First-principles data

We ran r²SCAN on a N substitutional on O (next to 3 Mg and 3 Zn) in MgZn3O4 (space group #11) (substituted fraction x = 1/16) and found that its a is 5.202 Å, its lattice constant b is 3.011 Å, its cell parameter along the c axis is 10.01 Å, its mean distance between the dopant and its 6 nearest neighbours is 2.118 Å and its volume change per atom is 0.428 %.

When the Ca2YZn3(110) surface (space group #123) (10.1 Å thick film) is calculated with HSE06, the vacuum work function is 3.26 eV.

When GaAlSe3 (space group #36) is calculated with PBEsol+D3(BJ) (remark: doubtful: it includes the strain energy of another functional's geometry), the formation energy per atom is -0.59 eV atom⁻¹.

We ran vdW-DF2 on Y2Sc4InGaC2 (space group #139) and found that its average volume per atom is 21.0 Å³/atom.

We ran r²SCAN on Ta2CN (space group P-3m1) and found that its mean density of states in a window of roughly ±0.4 eV centred on E_F is 0.419 states/eV per atom.

When Pb substituting for Ge in Ni2GeO4 (space group Fd-3m) (1 in 4) is calculated with r²SCAN, the total magnetic moment per cell is 16 μ_B and the largest local spin magnetic moment μ_spin is 1.663 μ_B.

When SrMg2Rh2 (space group #127) is calculated with r²SCAN, the formation energy per atom is -0.30 eV atom⁻¹.

We ran HSE06 on the Pb2CdSeTe2(11-20) surface (space group #156) (10.9 Å thick film) and found that its surface energy σ is 0.24 J/m^2.